triclinic BaGa2MoS6 [P-1, #2] by r2SCAN meta-GGA => heat of formation -1.18 eV per atom
Nb8Mn12Be3Zn [P2/m] by r2SCAN meta-GGA => volumetric mass density 7.41 g/cc, energy of cohesion 4.37 eV per atom, DOS at E_F 0.767 per eV per atom
orthorhombic Co2KTe2 [Cmcm, #63], (001) face by r2SCAN meta-GGA (remark: may be polar) => surface formation energy 0.58 J m⁻²
triclinic C4F6Hg [P-1, #2] by rev-vdW-DF2 => heat of formation -0.82 eV per atom
Ge [P21], (11-2) surface by r2SCAN meta-GGA => surface formation energy 0.87 J m⁻² [measured: Ge (Fd-3m): surface energy = 1.06 J/m² ({111} implied)]
triclinic NbO4Se [P1, #1] by r2SCAN+rVV10 => V/N 15.1 Å³ per atom
NbWMn2 [Fm-3m], (211) surface, no spin by r2SCAN meta-GGA => work function 4.08 eV
Fe3CuAl4 [I4/mmm] by r2SCAN meta-GGA => min(E_non-FM) − E_FM -162 meV per magnetic atom
monoclinic CdSe2TeZn2 [Cc, #9], (010) face by r2SCAN+rVV10 => ionization energy 5.72 eV
tetragonal O4SnTi2 [P-4, #81] by r2SCAN+U+rVV10 => heat of formation -2.75 eV per atom
orthorhombic BeF4Li2 [Pnma, #62] by r2SCAN+rVV10 => magnetization M 0.00 μ_B/atom
rhombohedral BaCaO6Zr2 [R3, #146] by HSE06 hybrid DFT => computed direct gap E_g^dir 5.51 eV
triclinic Ni2O5W [P-1, #2] by r2SCAN+U => heat of formation -1.74 eV per atom
monoclinic Nb2O5Sn2 [C2/m, #12] by r2SCAN+rVV10 => heat of formation -2.18 eV per atom
orthorhombic MoS4 [Cmmm, #65] by HSE06 hybrid DFT => computed energy gap 0.00 eV [measured: MoS4 (amorphous): optical gap = 1.55 eV (film, S/Mo ratio approximately 4, pulsed laser deposited, Tauc plot)]
orthorhombic Ba2CuMn2N3Ni [Immm, #71] by r2SCAN meta-GGA => shear modulus G 28 GPa, Young's modulus (Y) 77 GPa
triclinic Cu4FeO6Ti [P-1, #2] by r2SCAN+U => energy lowering from the most stable collinear to a spiral spin structure 1.0 meV per magnetic atom, spin-spiral period 18 angstrom, spin-spiral turn angle between the closest neighbors that turn, measured from collinear alignment 59 degrees, twist rate of the spin spiral 205 ° per nm
rhombohedral Be4C3Zr [R-3m, #166], (10-14) face by r2SCAN meta-GGA => surface formation energy 1.42 J m⁻²
trigonal O6ScSi2 [P3, #143] by r2SCAN meta-GGA => heat of formation -3.02 eV per atom
tetragonal F2Pb [I4/mmm, #139] by G0W0 with spin-orbit coupling => computed energy gap 4.98 eV [measured: F2Pb (cubic, Fm-3m): band gap = 5.0 eV]
half-Heusler LiMgP [F-43m] by r2SCANh => V/N 17.8 Å³ per atom
triclinic AuCrF7 [P-1, #2] by r2SCAN+U+rVV10 => volumetric mass density 5.33 g/cc, decomposition energy (negative if stable) 27 meV/atom
tetragonal Co2Ga3 [I4/mmm, #139] by DFT-LDA (remark: the magnetic order is undecided) => maximum atomic magnetic moment μ_max 1.71 μB, magnetization 0.20 T, absolute spin polarisation at the Fermi level 14 %, min(E_non-FM) − E_FM 0.0 meV per magnetic atom
monoclinic SbTe3 [C2, #5] by r2SCAN+rVV10 => magnetization M 0.00 μ_B/atom